DFT results

Formula; Space group; Theory; Remark; Formation energy [eV/atom]
MoTiN2; Pnnm, #58; OFR2; doubtful: it includes the strain energy of another functional's geometry; -1.21
PtPdMg2Ca; Cmcm, #63; PET-OMat-S (machine-learned potential); -; -0.69
SnHf2N; R3m, #160; DFT-PBEsol; -; -1.14
CuTiZr; P4/mmm, #123; r2SCAN+SOC; -; -0.10
Ag3CaSr2; P4/mmm, #123; BLYP; -; -0.45
ordered Cs0.5Rb0.5I0.25Br0.75; Cm, #8; DFT-PBEsol; -; -1.81
Sn2LaLiO6; R3, #146; N12; doubtful: it includes the strain energy of another functional's geometry; -2.14
CdCa3O4; Pmmm, #47; vdW-DF2; -; -2.88
MgSeO; P213, #198; MS2; doubtful: it includes the strain energy of another functional's geometry; -1.44
LaCaSbTe; R3m, #160; DFT (r2SCAN); -; -1.67
BiSrCsBr6; P312, #149; optPBE-vdW; -; -1.75
NiCaC2; Amm2, #38; DFT (LDA); -; -0.22
Ni3Cu3Li2; Fmmm, #69; DFT (LDA); -; 0.00
Ni8YLaGe2; Immm, #71; r2SCAN-L; doubtful: it includes the strain energy of another functional's geometry; -0.46
BAl3N2P2; P3m1, #156; MS0; -; -0.39
PtNO2F6; Cmmm, #65; HSE06+D3(BJ); doubtful: it relaxed to a cell whose proportions differ from the given one's by over 8%; -0.92